Computed values

Calculations on fluorite-type ScH2 (Fm-3m) with the relaxation of a second structure type (r2SCAN) yield a calculated change of the functional's gap to the rutile form of 0.00 eV and a change of volume to the rutile form of 15.7 %.